Calculated properties

When a surface Ir atom (bonded to 9 Ir, and to C of the adsorbate; 0.1 Å above the adsorbate-free surface's top heavy atom; one of 3 alike) beside intact adsorbed dicobalt hexacarbonyl tert-butylacetylene on Ir(111) (clean surface) (coverage 0.63 per nm²) is calculated with PBEsol ΔSCF on r2SCAN+rVV10 geometries (remark: its lab check passed, but had no case like this; partly dissociated, with a bond stretched by over 18%; at best metastable, as a reacted form is lower), the Ir 4f7/2 BE (vs. EF, one-point calibration to experiment) is 60.74 eV and the Ir 4f7/2 core-level shift with respect to the substrate line is -0.07 eV.
We ran BEEF-vdW on rev-vdW-DF2 geometries on an ordered monolayer of the carboxylic acid C7H6O2 (R-COOH → RCOO* + H*, R = phenyl, H* on a surface anion) on clean RuO2(110) surface (remark: not checked against measurements; r2SCAN+rVV10's magnetism here may be an artefact; a small difference, which magnifies errors; at one density or more, not every molecule is bonded to the surface; at one density or more, protons moved, so the layer isn't quite the equation's product; at one density or more, without spin, though the layer may be magnetic) and found that its energy change per molecule added on taking the packing density from 3.40 to 5.10 per nm² (negative if energy is released) is -0.7 eV.
We ran RPBE//rev-vdW-DF2 on the dissociation of adsorbed H2O2 to adsorbed OOH and H on Rh(111) with 1.9 preadsorbed acetylacetonate ligands per nm² (1.57 nm² cell, acac: acetylacetonate) (remark: only an estimate, as no saddle converged; a reactant or product has no intact minimum; the clean surface's value is doubtful; the clean surface's cell may differ in width; further bonds break past the saddle) and found that its ΔEa,app (covered − clean), with gas-phase reference states is 0.01 eV.
When a 180°-twisted (antiparallel) MgCl2 bilayer whose stacking slides from AbC AcB to AbC BaC (sites lettered from the bottom, anions in capitals) is calculated with HSE06-D3(BJ) on r2SCAN+rVV10 geometries (remark: not checked against measurements), the change in electrostatic potential difference across the slab (vacuum above minus vacuum below) is 19.1 mV and the switchable P_2D (half the absolute change in vertical dipole per area) is 0.084 pC/m.
When cleavage of the Sn-O bond of a Sn(OH)3-OIn(OH)2(H2O) model cluster (oxide of In, Ga, Zn or Sn, e.g. IGZO, ITO) by H3PO4 in water (3 further explicit waters, etchant at 1 mol/L, a path on which the metal first binds the new group) is calculated with r2SCAN-D4/SMD//B3LYP-D4 (remark: this method missed its lab check; the metal has fewer neighbors than in many solids, so may react far more easily than its film; the metal may hold too few waters; ωB97M-V's barriers on metals are below measured ones; forms with a further bridge, which can be much lower, were left out), the largest free energy barrier at 25 °C measured from the reactants or any preceding on- or off-pathway minimum is 60.5 kJ/mol and the log10 of the reaction rate per bond in 1/s from the Eyring equation at 25 °C with 1 M etchant is 2.2.
When F on O's site next to Ge on Zr's site in monoclinic ZrO2 (P21/c) (in its lowest form at each charge) is calculated with DFT-HSE06 (remark: not checked against measurements), the P_min (q = +1, EF at VBM), lowest principal value of the elastic dipole tensor Pij (P > 0 for expansion) is -6.9 eV, the middle eigenvalue of the elastic dipole tensor, charge state +1, EF at the valence band maximum (positive for lattice expansion) is -5.7 eV and the largest principal value of the elastic dipole tensor in charge state +1 with the Fermi level at the VBM (positive for lattice expansion) is 6.6 eV.
When an O atom (bonded to 2 In and 2 Zn; 3.39 Å from the defect) at an O vacancy with one H 3.5 Å away (charge -1; as H on metal; the missing O was bonded to 1 In and 3 Zn; the metals nearest to the vacant site are Zn at 1.5 Å, Zn at 2.0 Å, Zn at 2.1 Å, In at 2.1 Å and In at 3.5 Å) in amorphous InZnO_x (In/Zn = 1/3) is calculated with DFT-r2SCAN (remark: such values missed their lab check; a learned potential made the glass; it may ionize in a larger cell; metals trap two of the electrons, and in HSE06 such forms are almost never as stable as charge +1), the ¹⁷O C_Q is -2.22 MHz and the ηQ is 0.82.
We ran DFT-r2SCAN on extra O atom at an interstitial site near the amorphous HfO2/amorphous Al2O3 interface (5.8 Å into the amorphous HfO2 from interface 1, bonded to 3 Hf + 1 O at charge +2, bonded to 4 Hf at charge -2) (remark: one site in one model; the same calculation in HSE06 missed its lab check) and found that its effective correlation energy U (negative for negative-U behavior), charge state +1 is -0.13 eV.
We ran r2SCAN+rVV10 on Hf adatom on a free-standing 1T-TiS2 monolayer with a nearest-neighbour S divacancy across the layer, one vacancy in the top and one in the bottom face (at its deepest site) (remark: at its deepest site the atom has taken the place of one Ti, which it pushed off; a lower state that displaces an atom of the sheet isn't counted) and found that its normal distance to the central plane of the 2D layer is 0.25 angstrom, its Bader charge on the Hf atom is 2.02 e, its μ_Hf (Hirshfeld) is 0.03 μB, its total spin moment of the cell is 2 μB, its shortest Hf–S distance d_min is 2.38 angstrom and its shortest Hf–Ti distance d_min is 3.09 angstrom.
We ran optB88-vdW//rev-vdW-DF2 on splitting of RuCl2(CO)* into RuCl2* + CO* on the mixed aluminum/ruthenium-terminated RuAl(110) surface (remark: this method puts whole depositions too far uphill) and found that its ΔrE for separately adsorbed species is -0.24 eV.
When the reaction TaCl5* → TaCl4* + Cl* on Al-terminated Al3Ta(110) precovered with 17.2 Al per nm² (1.4 nm² cell) is calculated with r2SCAN+rVV10//rev-vdW-DF2 (remark: the same calculation in rev-vdW-DF2 missed its lab check on clean surfaces' barriers; an adsorbed state may be short-lived; no saddle was found on the path), the maximum energy along the proposed reaction path, relative to the adsorbed reactant is 0.18 eV.
We ran HISS on near-interface O interstitial in HfSiO4/Si(001) (0.5 Å into the Si from interface 2, the lower (001) face of Si against HfSiO4, bonded to 3 Si at charge +2, bonded to 2 Si at charge -2) (remark: one site in one model; its rebonding leaves an atom further out short of a bond; the same calculation in HSE06 missed its lab check) and found that its effective correlation energy U (negative for negative-U behavior), charge state -1 is -3.11 eV.
When the (Ca_{Hf} + N_{O}) complex in monoclinic hafnium oxide (charge 0, spin 1/2, on the O site with 3 Hf at a mean 2.08 Å, about C1 symmetry, nucleus: Hf with 6 O at 2.05 to 2.25 Å and 1 N at 2.40 Å, 2.4 Å from the atom with the most spin) is calculated with DD-PBE0 on HSE06 geometries (remark: the isotropic part lacks core polarization), the A_iso(¹⁷⁷Hf) is -9.62 MHz and the ¹⁷⁷Hf anisotropic hyperfine parameter b (A∥ = a + 2b) is 1.47 MHz.
We ran LAK on r2SCAN geometries on heavily doped AlSb (F-43m) with 3.12% substitution of Al by C ([C] = 5.4×10²⁰ cm⁻³) (periodic array of neutral dopants, at the undoped r2SCAN+rVV10 lattice, no spin-orbit coupling) (remark: not checked against measurements; one dopant per cell can't show mixed charge states) and found that its free carriers per dopant in the host bands is 0.00.
We ran DD-RSH-CAM on the point defect Au_{Al} in indium aluminum arsenide (In3AlAs4) (P-43m) (an ordered alloy) (remark: spin-orbit coupling matters here, and is left out; may be too deep; less sure for a partly filled d or f shell; a lower state may be missing) and found that its E(-1/0) - E_VBM is 0.49 eV and its E_CBM - E(-1/0) is 0.67 eV.
We ran harmonic transition-state theory on RPBE//rev-vdW-DF2 on the surface step NiCl2* + H* → NiCl* + HCl* on the Ni/Si-terminated NiSi(111) surface at a preadsorbed H coverage of 2.6 nm⁻² (1.16 nm² cell) (remark: the layer rearranges into a higher form than its reference, and a lower one may exist; it may split as it lands; the barrier may be too low, as DFT didn't follow the whole path) and found that its log₁₀(k1/s⁻¹), forward step, per site with θ = 1 for each adsorbed reactant, T = 200 °C is 2.9, its log₁₀(k1/s⁻¹), forward step, per site with θ = 1 for each adsorbed reactant, T = 300 °C is 4.8 and its log₁₀(k1/s⁻¹), forward step, per site with θ = 1 for each adsorbed reactant, T = 400 °C is 6.1.
We ran PBEsol on HSE06 geometries on the (V_{O} + V_{O}) complex in InGaZnO4 (IGZO) (P2/m) (Ga and Zn ordered in rows, charge +1, spin 1/2, on the O site with 3 In and 1 Zn at a mean 2.12 Å and the O site with 3 In and 1 Zn at a mean 2.12 Å, about C2h symmetry, nucleus: O with 1 Zn at 1.98 Å and 3 In at 2.15 to 2.17 Å, 3.91 Å from the atom with the most spin, mean of 4 alike) (remark: this charge is never the stable one; the sign means little, as η is near 1) and found that its e²qQ/h for ¹⁷O is 1.01 MHz.
When the polar Pca2₁ phase of ZrO2 with 6.25 cat.% La and H on 3.12% of anion sites (stress-free, one quasi-random Zr30La2O62H2 cell, uniform polarization reversal with the polar and spacer layers swapping roles) is calculated with r2SCAN+rVV10 (remark: not checked against measurements), the polarization switching barrier is 58.4 meV per formula unit, the energy offset of the reversed-polarization state from the starting state, without dopant migration is 33.5 meV per formula unit and the ferroelectric polarization Ps along c, half of the total reversal 2P_s is 49.6 μC/cm2.
When an O atom (bonded to 2 In and 2 Ga; to 1 In and 2 Ga without the defect; 2.95 Å from the defect) at interstitial H (charge -1; as a hydroxyl; nearest metals In at 2.6 Å, Ga at 2.8 Å, In at 2.9 Å, Ga at 3.0 Å and In at 3.1 Å) in amorphous In-Ga-Zn oxide (In:Ga:Zn = 2:3:1) is calculated with HSE06 on r2SCAN geometries (remark: such values missed their lab check; a learned potential made the glass; metals trap two of the electrons, and in HSE06 such forms are almost never as stable as charge +1; includes a lasting rearrangement of the glass), the ¹⁷O C_Q is 3.25 MHz.
We ran LAK on r2SCAN geometries on an H atom (neighbours In at 1.87 Å (which has 5 O), In at 1.94 Å (4 O); nearest O at 2.62 and 2.74 Å) at an O vacancy with one H 2.2 Å away (charge -1; as H on metal; the missing O was bonded to 1 In and 2 Ga; the metals nearest to the vacant site are Ga at 1.0 Å, Ga at 1.8 Å, In at 2.7 Å, In at 3.0 Å and Zn at 3.4 Å) in amorphous 2:1:1 indium-gallium-zinc oxide (remark: such values missed their lab check, which had only other elements; a learned potential made the glass; metals trap two of the electrons, and in HSE06 such forms are almost never as stable as charge +1) and found that its electric quadrupole coupling constant C_Q of the ²H nucleus is 0.064 MHz and its ηQ is 0.14.
We ran DD-r2SCAN on the (C_{O} + V_{O}) complex in β-gallium oxide (on the O site with 3 Ga neighbours at a mean 1.91 Å and the O site with 4 Ga neighbours at a mean 2.01 Å, net spin 1 μB at charge +1 and 0 μB at charge 0, in a metastable form at charge +1) (remark: one charge is never the lowest (negative U)) and found that its E(0/+1) - E_VBM is 3.17 eV and its E_CBM - E(0/+1) is 2.37 eV.
When MgZnO2 (Pmc2₁) with Mo replacing 3.12% of the Zn atoms, a dopant density of 6.6×10²⁰ cm⁻³ (ordered alloy, periodic array of neutral dopants, at the undoped r2SCAN lattice, site symmetry 1) is calculated with DFT-r2SCAN (remark: not checked against measurements; another form is close in energy, and other methods may prefer it), the SOC-induced change in EF − E_CBM (undoped host, rigid-band approximation, same electron concentration) is 0.000 eV.
We ran TASK on a Ga vacancy near the interface of SiO2 on GaN(1-100) (3.4 Å into the GaN from interface 2, at a site bonded to 4 N) (remark: one site in one model; the same calculation in HSE06 missed its lab check) and found that its effective correlation energy U (negative for negative-U behavior), charge state -1 is 0.42 eV and its effective correlation energy U (negative for negative-U behavior), charge state -2 is 0.61 eV.
We ran HSE06 on r2SCAN geometries on an In atom (neighbours O at 2.09, 2.17, 2.19, 2.21, 2.25 and 2.30 Å; nearest metal In at 3.12 Å; 2.39 Å from the defect) at interstitial H (charge +1; as a hydroxyl; nearest metals In at 2.4 Å, In at 2.6 Å, In at 2.7 Å, In at 2.8 Å and In at 3.1 Å) in amorphous 10:1:1 indium-gallium-zinc oxide (remark: such values missed their lab check, which had only other elements; a learned potential made the glass) and found that its indium-115 quadrupolar coupling C_Q is 127 MHz and its ηQ is 0.22.
When helium diffusing interstitially in cubic yttrium oxide (Ia-3) (path: the lowest for long-range travel, charge 0) is calculated with DFT-r2SCAN (remark: not checked against measurements), the lowest principal value of the migration dipole tensor, P_saddle − ⟨P_ground⟩ with the ground state averaged over its orientations (positive when it dilates the lattice) is -0.1 eV, the intermediate principal value of the saddle-point elastic dipole tensor relative to the orientation-averaged ground state (positive = expansive) is 1.9 eV and the largest principal value of the saddle-point elastic dipole tensor relative to the orientationally averaged ground-state dipole tensor (positive for lattice expansion) is 4.2 eV.
When gaseous ZrHF2 (name: difluorohydridozirconium) is calculated with binary-encounter-Bethe (BEB) theory on G0W0 levels//ωB97X-D3(BJ) (remark: not checked against measurements), the k_ion (Maxwellian electrons, kBT = 2 eV) is 3.2e-16 m³/s, the k_ion (Maxwellian electrons, kBT = 3 eV) is 2e-15 m³/s, the k_ion (Maxwellian electrons, kBT = 5 eV) is 1.1e-14 m³/s and the k_ion (Maxwellian electrons, kBT = 10 eV) is 5.2e-14 m³/s.
When the (La_{Zr} + H_{i}) complex in ZrSiO4 (zirconium silicate) (I41/amd) (charge +1, spin 1/2, about C1 symmetry, nucleus: Si with 4 O at 1.60 to 1.68 Å, 1.68 Å from the atom with the most spin) is calculated with DD-PBE0 on HSE06 geometries (remark: this charge is never the stable one), the Voronoi spin population of the atom is -0.007 electrons.
We ran HISS on C on O's site with added H near the interface of amorphous Al2O3 on β-Ga2O3(-201) (0.8 Å into the β-Ga2O3 from interface 1) (remark: one site in one model; shallow levels aren't counted; the passivant doesn't stay bonded at the defect; the defect moves or rebonds away from this site; includes a wider rearrangement of the stack) and found that its stable charge state at EF = VBM of β-Ga2O3 is 7 e and its most stable charge state q with Fermi level at the conduction-band minimum of β-Ga2O3 is -1 e.
We ran r2SCAN+rVV10 on the reaction O-H* + SnMe(NMe2)3 → O-SnMe(NMe2)2* + HNMe2 (first ligand exchange) on hydroxylated bixbyite In2O3(111) surface with a bridging OH density of 3.4 nm⁻² (1.78 nm² cell) (remark: not checked against measurements) and found that its adsorption energy before reaction, E(adsorbed) − E(separated) is -1.75 eV, its E_rxn (separated products vs. separated reactants) is -1.17 eV, its ΔE_rxn from the separated reactants to the separated products, at the most favourable site found is -1.83 eV, its energy change from separated reactants to products still adsorbed on the surface is -2.13 eV and its product desorption energy is 0.96 eV.
When Ti–N bond cleavage in TiF3-NH2 (a cluster model of an oxidized titanium nitride surface) by H3PO4 in aqueous solution (3 further explicit waters, etchant at 1 mol/L, a path on which the metal first binds the new group) is calculated with LC-ωPBE-D3(BJ)/SMD//B3LYP-D4 (remark: this method missed its lab check; includes the metal's uptake of water; the metal may hold too few waters), the product-complex free energy at 25 °C, referenced to the free reactants is -136.6 kJ/mol.
When an O atom (bonded to 1 Ga and 2 Zn at 1.87 to 1.96 Å) in amorphous GaZnO_x (Ga/Zn = 2/1) (defect-free, quenched sample 8) is calculated with HSE06 on r2SCAN geometries (remark: such values missed their lab check; a learned potential made the glass; the sign means little, as η is near 1), the ¹⁷O C_Q is -3.95 MHz.
We ran PBEsol on HSE06 geometries on the (B_{Ga} + Fe_{Ga}) complex in hexagonal gallium nitride (charge 0, spin 5/2, about C1 symmetry, nucleus: Ga with 4 N at 1.94 to 1.95 Å, 3.22 Å from the atom with the most spin) and found that its Voronoi spin population of the atom is 0.015 electrons.